(101)-oriented alpha-cristobalite SiO2 with 4.9 Q3 Si-OH surface sites per nm², band of the Hf-O stretch of OH bonded to Hf (the highest in wavenumber of 3 such; one mode per cell) at the reacting site after the step O-Hf(C5H5)(OH)2* + H2O → O-Hf(OH)3* + CpH (earlier: HfCp(NMe2)3 binds at O-H and loses NMe2 as HNMe2, then H2O replaces the grafted group's NMe2 with OH, releasing HNMe2 (twice)), 1.6 nm² cell | PBEsol (remark: not checked against measurements; the product may have lower forms; less sure, as it couples to atoms that were held; rough, from few k-points) | per-cell infrared absorption intensity summed over x and y in the surface plane 100 km/mol